rev-vdW-DF2 run on a bilayer of H-WSTe (S-W-Te from the bottom) on WSe2 sliding from AbA BaB to AbA CbC stacking, sites lettered from the bottom, anions in capitals, strained to a common lattice (remark: not checked against measurements; sensitive to the choice of valence shells) finished: interlayer binding energy (in AbA BaB stacking) = 22.54 meV/Å², sliding barrier (out of AbA BaB stacking) = 21.60 meV per unit cell, sliding barrier per area (out of AbA BaB stacking) = 2.260 meV/Å², sliding barrier (out of AbA CbC stacking) = 8.73 meV per unit cell, peak interlayer shear stress (out of AbA BaB stacking) = 506 MPa
rev-vdW-DF2 run on antiparallel bilayer of BN sliding from Ab Ba to Ab Cb stacking, sites lettered from the bottom, anions in capitals (remark: not checked against measurements; sensitive to the choice of valence shells) finished: interlayer binding energy (in Ab Ba stacking) = 19.94 meV/Å², sliding barrier (out of Ab Ba stacking) = 5.48 meV per unit cell, sliding barrier per area (out of Ab Ba stacking) = 1.005 meV/Å², sliding barrier (out of Ab Cb stacking) = 1.62 meV per unit cell, peak interlayer shear stress (out of Ab Ba stacking) = 291 MPa